Calculated properties

Calculations on LaTi₃O₆ in #19 with r2SCAN+U yield a largest atomic magnetic moment of 0.66 μ_B, a magnetisation μ0M of 0.00 T and a lowest energy among non-FM spin configurations, referenced to FM of -30 meV per magnetic atom.
With r2SCAN+U, we obtain for AgCuFeCrO4 in R3m (remark: the magnetic order is undecided) a largest atomic magnetic moment of 4.00 μ_B, a magnetisation μ0M of 0.25 T and a lowest energy among non-FM spin configurations, referenced to FM of -3 meV per magnetic atom.
Calculations on La₅GdTh₈Pu in #156 with r2SCAN yield a largest atomic magnetic moment of 7.85 μ_B, a magnetisation μ0M of 0.00 T, an absolute spin polarisation at the Fermi level of 0.00 % and a lowest energy among non-FM spin configurations, referenced to FM of -6 meV per magnetic atom.
With r2SCAN, we obtain for Mo3CrRh11Pt in Pmm2 a largest atomic magnetic moment of 2.86 μ_B, a magnetisation μ0M of 0.00 T, an absolute spin polarisation at the Fermi level of 0.00 % and a lowest energy among non-FM spin configurations, referenced to FM of -16 meV per magnetic atom.
Calculations on Ca₅MgFe₄(CO₂)₂(CO₃)₁₂ in #1 with r2SCAN+U yield a largest atomic magnetic moment of 3.95 μ_B, a magnetisation μ0M of 0.00 T and a lowest energy among non-FM spin configurations, referenced to FM of -13 meV per magnetic atom.
With HSE06, we obtain for Ta₂VO₆ in #136 a largest atomic magnetic moment of 2.18 μ_B, a magnetisation μ0M of 0.00 T and a lowest energy among non-FM spin configurations, referenced to FM of -7 meV per magnetic atom.
Calculations on MnGa₃O₆ in #2 with r2SCAN+U yield a largest atomic magnetic moment of 3.34 μ_B, a magnetisation μ0M of 0.00 T and a lowest energy among non-FM spin configurations, referenced to FM of -11 meV per magnetic atom.
With r2SCAN, we obtain for CaIrO₃F in #34 a largest atomic magnetic moment of 0.62 μ_B, a magnetisation μ0M of 0.00 T and an absolute spin polarisation at the Fermi level of 0.00 %.
Calculations on Ca₄C₃ in #2 with r2SCAN (remark: the magnetic order is undecided) yield a largest atomic magnetic moment of 0.03 μ_B, a magnetisation μ0M of 0.04 T and an absolute spin polarisation at the Fermi level of 6 %.
With r2SCAN, we obtain for Sr2CoTeSe5 in P1 (remark: the magnetic order is undecided) a largest atomic magnetic moment of 1.27 μ_B, a magnetisation μ0M of 0.04 T, an absolute spin polarisation at the Fermi level of 57 % and a lowest energy among non-FM spin configurations, referenced to FM of 0.0 meV per magnetic atom.
With r2SCAN+rVV10, we obtain for CoScVS₄ in #12 a largest atomic magnetic moment of 2.15 μ_B and a magnetisation μ0M of 0.00 T.
Calculations on Cr3Mn3In2 in Amm2 with r2SCAN yield a largest atomic magnetic moment of 3.98 μ_B, a magnetisation μ0M of 0.65 T, an absolute spin polarisation at the Fermi level of 29 % and a lowest energy among non-FM spin configurations, referenced to FM of -283 meV per magnetic atom.
With r2SCAN, we obtain for RbTiCdAs₂ in #57 (remark: the magnetic order is undecided) a largest atomic magnetic moment of 0.80 μ_B, a magnetisation μ0M of 0.03 T, an absolute spin polarisation at the Fermi level of 12 % and a lowest energy among non-FM spin configurations, referenced to FM of 0.0 meV per magnetic atom.
With r2SCAN, we obtain for Cr₂UO₆ in #162 a largest atomic magnetic moment of 2.29 μ_B, a magnetisation μ0M of 0.00 T and a lowest energy among non-FM spin configurations, referenced to FM of -50 meV per magnetic atom.
With r2SCAN, we obtain for InMoO in #113 a largest atomic magnetic moment of 1.14 μ_B, a magnetisation μ0M of 0.01 T and an absolute spin polarisation at the Fermi level of 9 %.
With r2SCAN+U, we obtain for Ac₄NiMn₃O₁₂ in #88 a largest atomic magnetic moment of 3.72 μ_B, a magnetisation μ0M of 0.61 T, an absolute spin polarisation at the Fermi level of 100 % and a lowest energy among non-FM spin configurations, referenced to FM of 64 meV per magnetic atom.